Computed values

## Cl replacing Ti at the (131) twin boundary of C54-type TiSi2, solute loading 1.37 atoms nm⁻², a the shortest axis, c the longest
RPBE results
remark: not checked against measurements
ΔE_seg, most stable site, referenced to the like site in bulk TiSi2 (negative for binding): -1.21 eV